Simulation summary

* ZrPt3Ge2Si2 (space group Pm): AM05 density of states within about 0.2 eV of the Fermi level 0.404 states/eV per atom
* MAX-phase niobium gallium carbide, uniaxial strain ε = -1% along [0001]: r²SCAN mean transverse strain 0.342 %